When the reaction Si-O + HCl → Si-Cl + H-O of one molecule with one Si-O bond in compacted SiO2 glass (breaking one 1.65 Å bond, chosen for its low saddle-point energy, between an attacked Si with 4 O ligands and a leaving O linking 2 Si at an angle of 116°) is calculated with transition-state theory on r2SCAN+rVV10 (remark: not checked against measurements; the glass is a bond-switching model; rough, as the saddle's unstable mode wasn't resolved; no tunnelling or back reaction), the common logarithm of the preexponential factor A in s⁻¹ (T = 25 °C, zero-point contribution included) is 10.9, the base-10 logarithm of the unimolecular rate constant in s⁻¹ for reaction of the pre-reactive complex at 400 °C is 2.7, the log10 of the reaction rate per bond in s⁻¹ at 400 °C, in equilibrium with the gas at 1 bar is -1.2, the common logarithm of the preexponential factor A in s⁻¹ (T = 400 °C, zero-point contribution included) is 11.5, the base-10 logarithm of the unimolecular rate constant in s⁻¹ for reaction of the pre-reactive complex at 900 °C is 6.6 and the log10 of the reaction rate per bond in s⁻¹ at 900 °C, in equilibrium with the gas at 1 bar is 1.7. We ran transition-state theory on r2SCAN+rVV10 on the reaction Ge-O + CH3OH → Ge-OCH3 + H-O of one molecule with one Ge-O bond in GeO2 in non-crystalline form (one bond chosen as representative, 1.76 Å long, coordination 4 O at the attacked Ge and 2 Ge at the leaving O, angle at that O 116°) (remark: not checked against measurements; a learned potential made the glass; the highest of 2 saddles; a higher saddle may lie on the way; no tunnelling or back reaction) and found that its common logarithm of the preexponential factor A in s⁻¹ (T = 25 °C, zero-point contribution included) is 14.8, its base-10 logarithm of the unimolecular rate constant in s⁻¹ for reaction of the pre-reactive complex at 400 °C is 7.2, its log10 of the reaction rate per bond in s⁻¹ at 400 °C, in equilibrium with the gas at 1 bar is -2.4, its common logarithm of the preexponential factor A in s⁻¹ (T = 400 °C, zero-point contribution included) is 13.8, its base-10 logarithm of the unimolecular rate constant in s⁻¹ for reaction of the pre-reactive complex at 900 °C is 9.7 and its log10 of the reaction rate per bond in s⁻¹ at 900 °C, in equilibrium with the gas at 1 bar is 0.4.